First-principles data

Q: What does HSE06+D3 give for a freestanding sheet of AuAsTe (Pca2_1) (1 layer)?
A: The average nearest-neighbor distance ⟨dNN⟩ is 2.532 Å, the vertical distance between the top and bottom atoms is 5.535 Å, the lattice parameter a is 5.993 Å and the lattice constant b is 6.164 Å.

Task: estimate the HSE result for the (11-20) surface of MgZn2P2 (P-3m1) (3.9 Å film).
Answer: average nearest-neighbor distance ⟨dNN⟩ 2.401 Å, slab thickness d between the centres of the outermost atoms 2.236 Å and smallest interatomic separation 2.364 Å

Q: What does r²SCAN give for the (10-10) face of Ru5Ir (P-62m) (16.2 Å film)?
A: The average nearest-neighbor distance ⟨dNN⟩ is 2.619 Å, the slab thickness d between the centres of the outermost atoms is 14.69 Å and the smallest interatomic separation is 2.592 Å.

Q: What does r²SCAN give for the (10-10) surface of Ni6Cu3Sn2Sb (P-3m1) (3.6 Å film)?
A: The average nearest-neighbor distance ⟨dNN⟩ is 2.397 Å, the slab thickness d between the centres of the outermost atoms is 2.825 Å and the smallest interatomic separation is 2.286 Å.

Task: estimate the GGA-PBEsol result for the (001) face of Rh8Co (I4/mmm) (7.5 Å film) (remark: not the ground state).
Answer: average nearest-neighbor distance ⟨dNN⟩ 2.565 Å, slab thickness d between the centres of the outermost atoms 5.558 Å and smallest interatomic separation 2.521 Å

Task: estimate the GGA-PBEsol result for the (110) surface of Sn2SSe2Te (Imm2) (5.4 Å film).
Answer: average nearest-neighbor distance ⟨dNN⟩ 2.620 Å, slab thickness d between the centres of the outermost atoms 3.332 Å and smallest interatomic separation 2.490 Å

Q: What does GGA-PBEsol give for the (11-20) face of RuAgCu2 (P3m1) (6.6 Å film)?
A: The average nearest-neighbor distance ⟨dNN⟩ is 2.471 Å, the slab thickness d between the centres of the outermost atoms is 5.766 Å and the smallest interatomic separation is 2.393 Å.

Task: estimate the GGA-PBEsol result for the (100) surface of LaMnSi (P4/nmm) (8.0 Å film).
Answer: average nearest-neighbor distance ⟨dNN⟩ 2.472 Å, slab thickness d between the centres of the outermost atoms 6.042 Å and smallest interatomic separation 2.295 Å

Task: estimate the GGA-PBEsol result for a (10-10) film of Mg3RhCu2In3 (about 13 Å thick (on the ordered crystal's own axes), with Ga for the outermost In).
Answer: average nearest-neighbor distance ⟨dNN⟩ 2.627 Å, vertical distance between the top and bottom atoms 10.91 Å and distance from a substituted site to the nearest host atom in the film 2.475 Å

Task: estimate the HSE result for the (10-10) face of SrCa2O3 (P-3m1) (9.0 Å film).
Answer: average nearest-neighbor distance ⟨dNN⟩ 2.235 Å, slab thickness d between the centres of the outermost atoms 7.500 Å and smallest interatomic separation 2.133 Å

Task: estimate the r²SCAN result for the (001) surface of TaIr (Pmma) (14.4 Å film).
Answer: average nearest-neighbor distance ⟨dNN⟩ 2.713 Å, slab thickness d between the centres of the outermost atoms 13.45 Å and smallest interatomic separation 2.675 Å

Task: estimate the r²SCAN+D3(BJ) result for a freestanding sheet of PtPdTe3S (P3m1) (2 layers).
Answer: average nearest-neighbor distance ⟨dNN⟩ 2.621 Å, vertical distance between the top and bottom atoms 17.97 Å and avg. interlayer spacing 10.08 Å

Q: What does r²SCAN give for the (101) face of VWGe4 (P4/mmm) (9.1 Å film)?
A: The average nearest-neighbor distance ⟨dNN⟩ is 2.618 Å, the slab thickness d between the centres of the outermost atoms is 8.165 Å and the smallest interatomic separation is 2.565 Å.

Task: estimate the r²SCAN+rVV10 result for a sheet of BaPb2C2O6F2 (R-3m) (3 layers).
Answer: average nearest-neighbor distance ⟨dNN⟩ 1.685 Å, vertical distance between the top and bottom atoms 21.03 Å and avg. interlayer spacing 7.763 Å

Task: estimate the GGA-PBEsol result for a film, in (110) orientation, of Zr5In3 (about 8 Å thick ({101} on the underlying tetragonal axes), with Al for the outermost In).
Answer: average nearest-neighbor distance ⟨dNN⟩ 2.994 Å, vertical distance between the top and bottom atoms 5.248 Å and distance from a substituted site to the nearest host atom in the film 2.995 Å

Q: What does GGA-PBEsol give for the (10-10) face of Ti2Mn3Si (P6_3/mmc) (8.2 Å film)?
A: The average nearest-neighbor distance ⟨dNN⟩ is 2.399 Å, the slab thickness d between the centres of the outermost atoms is 7.201 Å and the smallest interatomic separation is 2.026 Å.